DFT results

W3MoO12 [P4mm, tetragonal]; PBE+rVV10L (remark: doubtful: it includes the strain energy of another functional's geometry); formation energy -2.09 eV/atom
quartz (SiO2) [P3221, trigonal], (0001)-oriented surface, 10.9 Å film; PBE+D4; ionization energy 8.35 eV; vs lab value: SiO2 (amorphous): ionisation energy 9.4 eV
Fe2CoNi [P4/mmm, tetragonal], (110)-oriented surface, 3.4 Å film; DFT (LDA); net magnetization 1.92 Bohr magnetons per atom
Ge3C [R3m, rhombohedral], (11-20)-oriented surface, 3.7 Å film; DFT-PBE; surface energy 0.41 J/m^2
Ag [Fm-3m], (111) surface, 9.6 Å film; r2SCAN+rVV10; work function Φ 4.49 eV; vs lab value: work function 4.5 eV (single crystal, (111) face, 298 K, UPS secondary electron cutoff)
Ge4STe2Se [Pm]; DFT (LDA) (remark: doubtful); electron band mass 0.21 mₑ
InAl3As4 [Cm], (010) surface, 10.2 Å film; DFT (r2SCAN); CBM depth below vacuum 3.83 eV
InGa4P5 [Cm, monoclinic], (010)-oriented surface, 3.9 Å film; DFT-PBEsol; surface energy 0.65 J/m^2
HfSnS4 [P3m1, trigonal], point defect In_Hf, 1 in 4; r2SCAN+D3(BJ); lattice parameter a 3.661 angstrom; c lattice constant 11.65 angstrom; average bond length at the dopant site (6 nearest neighbors) 2.611 angstrom; change in cell volume per atom -0.829 %
Rb2SbCl6 [Fm-3m, cubic], (111)-oriented surface, 5.8 Å film; DFT (r2SCAN); average distance from each atom to its closest neighbor 2.720 angstrom; film thickness t from the outermost nuclear positions 2.865 angstrom; minimum atomic pair distance r_min 2.526 angstrom
HfSeTe [Cm, monoclinic], two-dimensional (2D) nanosheet, 2 layers; r2SCAN+rVV10; density of electronic states g(E) within roughly 0.2 eV on either side of the Fermi level 0.118 states/eV per atom
W2Ti2C3Si [P-3m1, trigonal], point defect Nb_W (3-fold site), 8.33% Nb; DFT-PBEsol; density of electronic states g(E) within roughly 0.4 eV on either side of the Fermi level 0.409 states/eV per atom